First-principles data

crystal	system	functional	remark	result
amorphous Ga-Zn-O with Ga:Zn = 1:1	O atom (bonded to 1 Ga and 2 Zn at 1.80 to 1.95 Å) (the 3rd highest in coupling of 3 such), defect-free, melt-quenched sample 6	LAK on r2SCAN geometries	such values missed their lab check; a learned potential made the glass	quadrupole coupling C_Q of ¹⁷O 3.93 MHz
amorphous InGaZnO_x (In/Ga/Zn molar ratio 1/3/2)	O atom (bonded to 1 In, 1 Ga and 1 Zn; 3.07 Å from the defect) at interstitial H (charge +1; as a hydroxyl; nearest metals Zn at 2.5 Å, Zn at 2.5 Å, In at 2.6 Å, In at 2.7 Å and In at 2.8 Å)	r2SCAN meta-GGA	such values missed their lab check; a learned potential made the glass	quadrupole coupling C_Q of ¹⁷O 4.00 MHz; field-gradient asymmetry η 0.59
amorphous Ga-Zn-O with Ga:Zn = 2:1	O atom (bonded to 3 Ga; 2.80 Å from the defect) at an O vacancy (charge 0; the missing O was bonded to 2 Ga and 1 Zn; nearest metals Ga at 1.4 Å, Ga at 1.5 Å, Zn at 2.1 Å, Zn at 3.1 Å and Ga at 3.1 Å)	HSE06 on r2SCAN geometries	such values missed their lab check; a learned potential made the glass	quadrupole coupling C_Q of ¹⁷O 5.81 MHz
amorphous InGaZnO_x (In/Ga/Zn molar ratio 3/1/1)	O atom (bonded to 1 In and 2 Ga; 3.82 Å from the defect) at interstitial H (charge -1; as a hydroxyl; nearest metals Ga at 2.5 Å, In at 2.7 Å, Ga at 2.7 Å, In at 2.9 Å and Ga at 3.1 Å)	HSE06 on r2SCAN geometries	such values missed their lab check; a learned potential made the glass; it may ionize in a larger cell; metals trap two of the electrons, and in HSE06 such forms are almost never as stable as charge +1; includes a lasting rearrangement of the glass	quadrupole coupling C_Q of ¹⁷O 4.80 MHz
amorphous Ga-Zn-O with Ga:Zn = 5:1	O atom (bonded to 2 Ga and 1 Zn; 3.83 Å from the defect) at interstitial H (charge -1; as H on metal; nearest metals Zn at 1.7 Å, Ga at 1.7 Å, Zn at 2.8 Å, Ga at 3.1 Å and Ga at 3.1 Å)	HSE06 on r2SCAN geometries	such values missed their lab check; a learned potential made the glass; usually not the lowest form at this charge	quadrupole coupling C_Q of ¹⁷O 6.04 MHz
In2O3 in the amorphous phase	O atom (bonded to 4 In; 3.65 Å from the defect) at interstitial H (charge -1; as H on metal; nearest metals In at 1.8 Å, In at 2.0 Å, In at 3.1 Å, In at 3.2 Å and In at 3.2 Å)	LAK on r2SCAN geometries	such values missed their lab check; a learned potential made the glass; usually not the lowest form at this charge	quadrupole coupling C_Q of ¹⁷O 2.35 MHz
amorphous InGaZnO_x (In/Ga/Zn molar ratio 2/3/1)	O atom (bonded to 3 Ga at 1.80 to 1.95 Å), defect-free, melt-quenched sample 5	LAK on r2SCAN geometries	such values missed their lab check; a learned potential made the glass	quadrupole coupling C_Q of ¹⁷O 4.62 MHz
amorphous In-Zn oxide (In:Zn = 1:5)	O atom (bonded to 1 In and 3 Zn; 3.01 Å from the defect) at interstitial H (charge -1; as a hydroxyl; nearest metals Zn at 2.4 Å, Zn at 2.4 Å, Zn at 2.5 Å, Zn at 2.6 Å and Zn at 2.6 Å)	LAK on r2SCAN geometries	such values missed their lab check; a learned potential made the glass; it may ionize in a larger cell; metals trap two of the electrons, and in HSE06 such forms are almost never as stable as charge +1; includes a lasting rearrangement of the glass	quadrupole coupling C_Q of ¹⁷O -2.20 MHz
amorphous In-Ga-O with In:Ga = 1:5	O atom (bonded to 1 In and 2 Ga at 1.83 to 2.18 Å) (the lower in coupling of 2 such), defect-free, melt-quenched sample 6	r2SCAN with semicore states	such values missed their lab check; a learned potential made the glass	quadrupole coupling C_Q of ¹⁷O 5.16 MHz
amorphous In-Zn oxide (In:Zn = 1:3)	O atom (bonded to 1 In and 3 Zn; 3.80 Å from the defect) at an O vacancy (charge 0; the missing O was bonded to 3 In and 1 Zn; nearest metals In at 1.8 Å, In at 2.0 Å, Zn at 2.5 Å, In at 2.7 Å and In at 3.5 Å)	r2SCAN meta-GGA	such values missed their lab check; a learned potential made the glass; it may ionize in a larger cell	quadrupole coupling C_Q of ¹⁷O 3.72 MHz; field-gradient asymmetry η 0.79
amorphous InGaZnO_x (In/Ga/Zn molar ratio 10/1/1)	O atom (bonded to 3 In and 1 Ga at 1.94 to 2.21 Å), defect-free, melt-quenched sample 6	r2SCAN with semicore states	such values missed their lab check; a learned potential made the glass	quadrupole coupling C_Q of ¹⁷O -2.13 MHz
amorphous In-Ga-Zn oxide (In:Ga:Zn = 3:2:1)	O atom (bonded to 2 In and 1 Zn; 2.46 Å from the defect) at interstitial H (charge -1; as H on metal; nearest metals In at 1.8 Å, In at 1.9 Å, In at 2.7 Å, In at 3.0 Å and Zn at 3.2 Å)	HSE06 on r2SCAN geometries	such values missed their lab check; a learned potential made the glass; usually not the lowest form at this charge	quadrupole coupling C_Q of ¹⁷O 3.02 MHz
amorphous In-Zn-O with In:Zn = 1:2	O atom (bonded to 2 In and 2 Zn; 3.66 Å from the defect) at an O vacancy with one H 2.9 Å away (charge -1; as H on metal; the missing O was bonded to 1 In and 3 Zn; the metals nearest to the vacant site are Zn at 1.5 Å, Zn at 1.6 Å, Zn at 1.9 Å, In at 2.7 Å and In at 2.9 Å)	LAK on r2SCAN geometries	such values missed their lab check; a learned potential made the glass; metals trap two of the electrons, and in HSE06 such forms are almost never as stable as charge +1	quadrupole coupling C_Q of ¹⁷O 2.42 MHz
amorphous In-Ga-O with In:Ga = 1:2	O atom (bonded to 1 In and 2 Ga; 3.13 Å from the defect) at an O vacancy (charge +2; the missing O was bonded to 3 In and 1 Ga; nearest metals Ga at 2.3 Å, In at 2.3 Å, In at 2.4 Å, In at 2.7 Å and Ga at 2.9 Å)	HSE06 on r2SCAN geometries	such values missed their lab check; a learned potential made the glass	quadrupole coupling C_Q of ¹⁷O -3.25 MHz
amorphous InGaZnO_x (In/Ga/Zn molar ratio 1/4/1)	O atom (bonded to 3 Ga at 1.84 to 1.98 Å), defect-free, melt-quenched sample 8	r2SCAN with semicore states	such values missed their lab check; a learned potential made the glass	quadrupole coupling C_Q of ¹⁷O 5.57 MHz
amorphous In-Ga-O with In:Ga = 3:1	O atom (of a hydroxyl; neighbours In at 2.16 Å (which has 5 O), In at 2.36 Å (7 O), In at 2.47 Å (6 O); H at 0.979 Å; 0.98 Å from the defect) at interstitial H (charge +1; as a hydroxyl; nearest metals In at 2.7 Å, In at 2.7 Å, In at 2.8 Å, In at 2.9 Å and In at 3.0 Å)	HSE06 on r2SCAN geometries	such values missed their lab check; a learned potential made the glass; includes a lasting rearrangement of the glass	quadrupole coupling C_Q of ¹⁷O -5.52 MHz; field-gradient asymmetry η 0.65
amorphous In-Zn-O with In:Zn = 2:1	O atom (bonded to 4 In; 2.85 Å from the defect) at an O vacancy (charge 0; the missing O was bonded to 3 In and 1 Zn; nearest metals Zn at 1.8 Å, In at 1.8 Å, In at 2.5 Å, In at 2.7 Å and Zn at 3.8 Å)	LAK on r2SCAN geometries	such values missed their lab check; a learned potential made the glass	quadrupole coupling C_Q of ¹⁷O 2.23 MHz
amorphous InGaZnO_x (In/Ga/Zn molar ratio 1/2/1)	O atom (bonded to 2 In and 1 Zn; 3.58 Å from the defect) at an O vacancy (charge +2; the missing O was bonded to 1 In, 1 Ga and 1 Zn; nearest metals Ga at 1.9 Å, Zn at 2.1 Å, In at 3.0 Å, In at 3.1 Å and In at 3.4 Å)	LAK on r2SCAN geometries	such values missed their lab check; a learned potential made the glass; the structure isn't a minimum in HSE06; includes a lasting rearrangement of the glass	quadrupole coupling C_Q of ¹⁷O 5.34 MHz
amorphous Ga-Zn oxide (Ga:Zn = 1:5)	O atom (bonded to 1 Ga and 2 Zn at 1.82 to 1.96 Å) (the lower in coupling of 2 such), defect-free, quenched sample 7	r2SCAN with semicore states	such values missed their lab check; a learned potential made the glass	quadrupole coupling C_Q of ¹⁷O 5.00 MHz
underdense amorphous InGaZnO4 of density 5.53 g/cm³	O atom (bonded to 1 In, 1 Ga and 1 Zn; to 1 In, 1 Ga and 2 Zn without the defect; 3.11 Å from the defect) at an O vacancy with one H 2.2 Å away (charge -1; as H on metal; the missing O was bonded to 2 In and 1 Ga; the metals nearest to the vacant site are In at 1.4 Å, In at 1.9 Å, Ga at 2.9 Å, Zn at 3.0 Å and Ga at 3.1 Å)	LAK on r2SCAN geometries	such values missed their lab check; a learned potential made the glass; it may ionize in a larger cell; metals trap two of the electrons, and in HSE06 such forms are almost never as stable as charge +1	quadrupole coupling C_Q of ¹⁷O 3.64 MHz
amorphous InGaZnO_x (In/Ga/Zn molar ratio 2/1/2)	O atom (bonded to 2 Ga and 2 Zn; 3.08 Å from the defect) at an O vacancy (charge +2; the missing O was bonded to 2 In and 1 Zn; nearest metals In at 2.2 Å, In at 2.3 Å, Zn at 2.5 Å, Zn at 2.9 Å and Ga at 3.5 Å)	r2SCAN meta-GGA	such values missed their lab check; a learned potential made the glass	quadrupole coupling C_Q of ¹⁷O -3.20 MHz; field-gradient asymmetry η 0.25
amorphous InGaZnO_x (In/Ga/Zn molar ratio 1/1/4)	O atom (bonded to 1 In, 1 Ga and 2 Zn; 3.25 Å from the defect) at an O vacancy (charge +2; the missing O was bonded to 1 In, 1 Ga and 2 Zn; nearest metals Zn at 2.1 Å, Zn at 2.3 Å, Ga at 2.3 Å, In at 2.6 Å and Ga at 2.9 Å)	HSE06 on r2SCAN geometries	such values missed their lab check; a learned potential made the glass	quadrupole coupling C_Q of ¹⁷O 0.58 MHz
amorphous InGaZnO_x (In/Ga/Zn molar ratio 5/1/6)	O atom (bonded to 2 In and 2 Zn at 2.01 to 2.16 Å), defect-free, melt-quenched sample 7	LAK on r2SCAN geometries	such values missed their lab check; a learned potential made the glass	quadrupole coupling C_Q of ¹⁷O -1.95 MHz
amorphous In-Zn-O with In:Zn = 5:1	O atom (bonded to 4 In at 2.08 to 2.32 Å), defect-free, melt-quenched sample 5	LAK on r2SCAN geometries	such values missed their lab check; a learned potential made the glass	quadrupole coupling C_Q of ¹⁷O 2.48 MHz
amorphous InGaZnO_x (In/Ga/Zn molar ratio 2/1/3)	O atom (bonded to 1 In and 3 Zn; 2.91 Å from the defect) at an O vacancy holding one H (charge +1; as H on metal; the missing O was bonded to 1 In, 1 Ga and 2 Zn; nearest metals Zn at 1.8 Å, Zn at 1.9 Å, In at 2.2 Å, Ga at 2.3 Å and Zn at 3.4 Å)	r2SCAN meta-GGA	such values missed their lab check; a learned potential made the glass	quadrupole coupling C_Q of ¹⁷O 3.12 MHz; field-gradient asymmetry η 0.04
amorphous InGaZnO_x (In/Ga/Zn molar ratio 4/1/1)	O atom (bonded to 3 In and 1 Zn; 2.37 Å from the defect) at an O vacancy holding two H (charge 0; as two H on metals; the missing O was bonded to 3 In; nearest metals In at 2.1 Å, In at 2.2 Å, In at 2.2 Å, In at 3.0 Å and In at 3.4 Å)	LAK on r2SCAN geometries	such values missed their lab check; a learned potential made the glass; the sign means little, as η is near 1	quadrupole coupling C_Q of ¹⁷O 2.34 MHz
amorphous InGaZnO_x (In/Ga/Zn molar ratio 5/1/3)	O atom (bonded to 2 In and 1 Ga; 2.68 Å from the defect) at interstitial H (charge -1; as a hydroxyl; nearest metals Zn at 2.6 Å, In at 2.6 Å, Ga at 2.6 Å, Zn at 2.6 Å and Ga at 2.7 Å)	HSE06 on r2SCAN geometries	such values missed their lab check; a learned potential made the glass; it may ionize in a larger cell; metals trap two of the electrons, and in HSE06 such forms are almost never as stable as charge +1; includes a lasting rearrangement of the glass; the sign means little, as η is near 1	quadrupole coupling C_Q of ¹⁷O 5.28 MHz
Ga2O3 in the amorphous phase	O atom (bonded to 3 Ga at 1.84 to 1.94 Å) (the 2nd highest in coupling of 3 such), defect-free, melt-quenched sample 7	r2SCAN with semicore states	such values missed their lab check; a learned potential made the glass	quadrupole coupling C_Q of ¹⁷O 6.24 MHz
amorphous In-Ga-O with In:Ga = 1:1	O atom (bonded to 3 In and 1 Ga; 3.38 Å from the defect) at interstitial H (charge -1; as H on metal; nearest metals In at 1.8 Å, In at 2.0 Å, Ga at 3.1 Å, Ga at 3.5 Å and Ga at 3.7 Å)	HSE06 on r2SCAN geometries	such values missed their lab check; a learned potential made the glass; usually not the lowest form at this charge	quadrupole coupling C_Q of ¹⁷O 2.01 MHz
amorphous InGaZnO_x (In/Ga/Zn molar ratio 1/3/6)	O atom (bonded to 2 Ga and 1 Zn; 3.15 Å from the defect) at an O vacancy holding one H (charge -1; as H on metal; the missing O was bonded to 4 Zn; nearest metals Zn at 1.6 Å, Zn at 1.8 Å, Zn at 1.8 Å, Zn at 2.3 Å and Zn at 3.1 Å)	r2SCAN meta-GGA	such values missed their lab check; a learned potential made the glass; metals trap two of the electrons, and in HSE06 such forms are almost never as stable as charge +1	quadrupole coupling C_Q of ¹⁷O 5.94 MHz; field-gradient asymmetry η 0.03
amorphous In-Zn-O with In:Zn = 1:1	O atom (bonded to 3 In at 2.01 to 2.10 Å), defect-free, melt-quenched sample 7	LAK on r2SCAN geometries	such values missed their lab check; a learned potential made the glass	quadrupole coupling C_Q of ¹⁷O 5.38 MHz
amorphous Ga-Zn-O with Ga:Zn = 1:2	O atom (bonded to 1 Ga and 2 Zn at 1.84 to 1.92 Å), defect-free, melt-quenched sample 6	LAK on r2SCAN geometries	such values missed their lab check; a learned potential made the glass	quadrupole coupling C_Q of ¹⁷O 3.52 MHz